Simulation summary

formula, space group, case, theory, ionization energy [eV]
CaBiO3 (11-20) surface, No. 146, "top layer 2 O, then O, from the bulk band edges", HSE, 5.97